First-principles data

Formula; System; Method; Remark; Result
intermediate of the gas-phase ligand exchange Co(Me-amd)2 + AlCl3 → Co(Me-amd)Cl + Al(Me-amd)Cl2; "quartet, with both the old and the new bonds; Me-amd: N,N'-dimethylacetamidinate"; ωB97X-D3(BJ); -; "Al-N distance (bond that the reaction forms) 1.86 Å; Al-N Mayer bond order (bond that the reaction forms) 0.86"
bare NiSi(010), in the setting Pnma, whose b is the shortest axis; Cl atom (bonded to Ge) of intact adsorbed GeCl4, coverage 0.89 per nm²; r²SCAN ΔSCF on r²SCAN+rVV10 geometries; "not checked against measurements; the thin slab distorts; the surface is metastable, as it has a lower form; partly dissociated, with a bond stretched by over 18%; at best metastable, as a reacted form is lower"; initial-state part of the Cl 2p3/2 shift (relative to Cl bonded to Ge in gaseous GeCl4, after adding the adsorbate-free surface's work function) -0.77 eV